r2SCAN+rVV10 predicts that a surface O atom (bonded to 2 Hf, and to Co of the adsorbate; 0.1 Å above the adsorbate-free surface's top heavy atom) beside reacted dicobalt hexacarbonyl tert-butylacetylene (rearranged) on bare monoclinic HfO2(-111) (coverage 0.76 per nm²) (remark: other products may be lower) has a shortest bond length O-Hf of 2.08 Å, a longest bond length O-Hf of 2.09 Å and a bond length O-Co (to the adsorbate) of 1.99 Å.